reactant complex of the gas-phase protolysis Ni(acac)2 + N2H4 → Ni(NH2NH)(acac) + Hacac, triplet; Hacac: acetylacetone (enol), acac: acetylacetonate / ωB97X-D3(BJ) / r(H–O) for the bond made in the reaction 2.08 angstrom / MBO(H–O) for the bond formed during the reaction 0.04
bare cubic TaN(100), distorted, reaction MoO2Cl2 → MoOCl2* + O*, in-plane cell area 1.54 nm², pressure of the gas 10 Pa / transition-state theory on r²SCAN+rVV10 (remark: this method missed its lab check on sticking probabilities; a higher saddle may lie on the way; its electronic state is in doubt; other bonds change too; the ideal slab's distortion is peculiar to this cell; the saddle may be that of another motion; with estimated vibrations) / log10(A / s⁻¹) for the reaction from the adsorbed state at 250 °C 12.7 / log10 of the forward rate constant from the adsorbed state (s⁻¹) at 250 °C 0.1
amorphous Si3N4 with 4.3 NH2 and 4.3 NH per nm², reaction phenol → OPh* + H* (by O-H scission, opening one of the surface's Si-N bonds), 1.16 nm² cell, gas at 10 Pa / transition-state theory on HSE06-D3(BJ)//r²SCAN+rVV10 (remark: r2SCAN+rVV10 missed its lab check on sticking probabilities; its edge-sharing tetrahedra may be unusually reactive; one patch of a glass that a learned potential made; the slab has a lower form) / Arrhenius activation energy E_a with the adsorbed state as initial state, T = 250 °C 1.25 eV / log10 of the forward rate constant from the adsorbed state (s⁻¹) at 250 °C 0.6 / base-10 logarithm of the reverse rate coefficient in s⁻¹ at 250 °C -1.5 / log10 of the site-normalised forward rate (s⁻¹) at 250 °C, reverse step neglected -2.2
aqueous-phase H3O⁺-mediated hydrolysis of the Si–N linkage in hydrogen-rich nitride or polysilazane modeled as the SiH3-NHSiH3 cluster, plus 3 explicit H2O, etchant conc. 1 M, proceeding associatively / ωB97M-V/C-PCM//B3LYP-D4 (remark: this method missed its lab check) / Gibbs free energy of association of the separated reactants into the reactant complex at 25 °C 26.2 kJ/mol / G_rel of the intermediate (adduct, 25 °C, separated reactants as reference) 4.7 kJ/mol / Gibbs free energy change from the separated reactants to the product complex at 25 °C -33.3 kJ/mol
Al(CH3)* on Al/Ni-terminated NiAl(110), slab area 0.94 × 10⁻¹⁴ cm² per cell / r²SCAN+rVV10//rev-vdW-DF2 (remark: not checked against measurements) / average formation energy per adsorbate with respect to solid Al, CH4 gas and H2 gas, 1.1 adsorbates/nm² -0.39 eV / average formation energy per adsorbate with respect to solid Al, CH4 gas and H2 gas, 2.1 adsorbates/nm² -0.44 eV / average formation energy per adsorbate with respect to solid Al, CH4 gas and H2 gas, 3.2 adsorbates/nm² -0.45 eV / average formation energy per adsorbate with respect to solid Al, CH4 gas and H2 gas, 4.3 adsorbates/nm² -0.47 eV / average formation energy per adsorbate with respect to solid Al, CH4 gas and H2 gas, 5.3 adsorbates/nm² -0.47 eV / average formation energy per adsorbate with respect to solid Al, CH4 gas and H2 gas, 6.4 adsorbates/nm² -0.46 eV
dissociative electron attachment to gas-phase AgO yielding O⁻ and Ag / PBE0-D3(BJ)//ωB97X-D3(BJ) (remark: not checked against measurements) / reaction threshold energy from thermochemistry at 0 K 0.55 eV
L12 ScPd3 (space group Pm-3m) / RPBE (remark: not checked against measurements) / G/A (ballistic) across (001) 0.562 ×10¹⁵ S/m² / G/A (ballistic) across (110) 0.608 ×10¹⁵ S/m² / G/A (ballistic) across (111) 0.639 ×10¹⁵ S/m² / direction-averaged specific Sharvin conductance 0.607 ×10¹⁵ S/m²
gaseous Al(NCO)3, name: tris(isocyanato)aluminium / ωB97M-V without VV10//ωB97X-D3(BJ) / net dipole moment 0.02 D
amorphous In-Ga-Zn-O (In:Ga:Zn = 2:1:1), O atom (neighbours Zn at 1.93 Å (which has 4 O), In at 2.13 Å (5 O), In at 2.22 Å (6 O), In at 2.61 Å (5 O); 2.62 Å from the defect) at an O vacancy (charge +1; the missing O was bonded to 2 In and 2 Zn; nearest metals Zn at 1.8 Å, Zn at 1.9 Å, In at 2.0 Å, In at 2.4 Å and Ga at 3.7 Å) / r2SCAN (remark: not checked against measurements; a learned potential made the glass; it may ionize in a larger cell; this form is never the stable one in HSE06) / isotropic ¹⁷O hyperfine constant a_iso -89.0 MHz / smallest-magnitude ¹⁷O A-tensor principal component -77.0 MHz / intermediate-magnitude ¹⁷O A-tensor principal component -78.0 MHz / ¹⁷O hyperfine tensor eigenvalue of greatest magnitude -111 MHz
amorphous In-Ga-Zn oxide (In:Ga:Zn = 3:2:1), O atom (neighbours Ga at 1.83 Å (which has 3 O), Zn at 1.98 Å (4 O), In at 2.17 Å (6 O); 3.24 Å from the defect) at an O vacancy (charge +1; the missing O was bonded to 2 In and 2 Ga; nearest metals Ga at 1.8 Å, Ga at 1.9 Å, In at 2.2 Å, In at 2.4 Å and Ga at 3.5 Å) / r2SCAN (remark: not checked against measurements; a learned potential made the glass; this form is never the stable one in HSE06) / isotropic ¹⁷O hyperfine constant a_iso -32.9 MHz / smallest-magnitude ¹⁷O A-tensor principal component -19.8 MHz / intermediate-magnitude ¹⁷O A-tensor principal component -20.4 MHz / ¹⁷O hyperfine tensor eigenvalue of greatest magnitude -58.4 MHz
P21/c monoclinic phase of Hf0.5Zr0.5O2 with La dopants at 6.25% of cation sites and charge-neutralizing O vacancies at 1.56% of sites, epitaxially strained to the (111) plane of the polar phase at +1% biaxial strain, in its own lowest-energy orientation, single Hf15Zr15La2O63 SQS / r²SCAN+rVV10 / average effective coordination number of La 6.1 / average bond distance of La to its bonded neighbors 2.369 angstrom / average effective coordination number of Hf 6.6 / average bond distance of Hf to its bonded neighbors 2.121 angstrom / average effective coordination number of Zr 6.5 / average bond distance of Zr to its bonded neighbors 2.133 angstrom
Ta5Sb4 (space group I4/m), r2SCAN structure / LAK / G/A (ballistic) across (001) 0.332 ×10¹⁵ S/m² / G/A (ballistic) across (100) 0.273 ×10¹⁵ S/m² / G/A (ballistic) across (110) 0.256 ×10¹⁵ S/m² / G/A (ballistic) across (101) 0.325 ×10¹⁵ S/m² / G/A (ballistic) across (111) 0.319 ×10¹⁵ S/m²
isolated neutral Ge–Tl atom pair, lowest state found, impact parameter b = 0, vs. E_cm / scalar-relativistic Hartree-Fock (remark: not checked against measurements) / classical turning point at 300 eV 0.935 angstrom / classical turning point at 1000 eV 0.688 angstrom / classical turning point at 3000 eV 0.506 angstrom
gas-phase reaction ZnH(OiPr) → ZnH2 + Me2CO / ωB97M(2)//PBE0-D3(BJ) (remark: not checked against measurements) / ΔH‡ (298 K), one step 133.5 kJ/mol
BePd3 (space group Cmcm), geometry optimized at the r²SCAN level, axis convention a < c < b / HSE06 / G/A (ballistic) across (111) 0.676 ×10¹⁵ S/m²
Ga(NMe2)3 adsorbed on amorphous InGaZnO4 with 6.9 OH per nm², coverage 0.86 per nm², intact / rev-vdW-DF2//r²SCAN+rVV10 (remark: not checked against measurements; one small patch, and a learned potential made the glass; counts from the monomer, though the vapour can be largely dimers; the surface is metastable, as it has a lower form; a bond of the surface opens) / energy of adsorption, negative when adsorption is favorable -2.58 eV